First-principles data

- porous OSG (SiCOH) network of composition Si₂₇C₁₈O₄₅H₅₄ with three Si atoms for every two methyl groups, reaction Si-CH3 + HCl → Si-Cl + CH4 of one molecule with one Si-CH3 bond, at one 1.84 Å bond picked for a low transition state, with the attacked Si bonded to O at 1.61, O at 1.63, O at 1.63 and C at 1.84 Å, and the leaving C to 3 H and 1 Si at angles of 111°, 111° and 112° to the bond: transition-state theory on r2SCAN+rVV10 (remark: not checked against measurements; the glass is a bond-switching model; no tunnelling or back reaction) log10 of the prefactor in s⁻¹ (including the zero-point term, 25 °C) 11.8, log10 of the rate constant in s⁻¹ (once the molecule is beside the bond, 400 °C) -2.0, log10 of the rate per bond in s⁻¹ (in equilibrium with the gas at 1 bar, 400 °C) -5.6, log10 of the prefactor in s⁻¹ (including the zero-point term, 400 °C) 11.8, log10 of the rate constant in s⁻¹ (once the molecule is beside the bond, 900 °C) 3.9, log10 of the rate per bond in s⁻¹ (in equilibrium with the gas at 1 bar, 900 °C) -0.8
- hydrogenated a-SiCN containing 39 atom % H (Si₃₆N₂₂C₂₈H₅₄ supercell), reaction Si-C + H2O → Si-OH + H-C of one molecule with one Si-C bond, single typical site: bond length 1.9 Å, Si under attack with 1 N and 3 C neighbors, departing C with 1 H and 3 Si neighbors and angles to the bond of 104°, 110° and 121°: transition-state theory on r2SCAN+rVV10 (remark: not checked against measurements; the glass is a bond-switching model; no tunnelling or back reaction) log10 of the prefactor in s⁻¹ (including the zero-point term, 25 °C) 14.4, log10 of the rate constant in s⁻¹ (once the molecule is beside the bond, 400 °C) -2.4, log10 of the rate per bond in s⁻¹ (in equilibrium with the gas at 1 bar, 400 °C) -10.6, log10 of the prefactor in s⁻¹ (including the zero-point term, 400 °C) 13.2, log10 of the rate constant in s⁻¹ (once the molecule is beside the bond, 900 °C) 3.9, log10 of the rate per bond in s⁻¹ (in equilibrium with the gas at 1 bar, 900 °C) -3.8